Task: estimate the HISS result for a single H2O inserted as an intact molecule or an OH pair into a low-density (4.75 g/cm³) a-InGaZnO4 model (at a site beside a void where it rests at charge 0 as two hydroxyls, with O bonded to Zn at 2.01 Å, In at 2.29 Å, In at 2.30 Å, and O bonded to Ga at 1.91 Å, In at 2.35 Å) (remark: a learned potential made the glass; not checked against measurements, and a related check on crystals missed; one site in one model).
Answer: dissociation energy ΔE_diss (intact molecule → two hydroxyls) -0.57 eV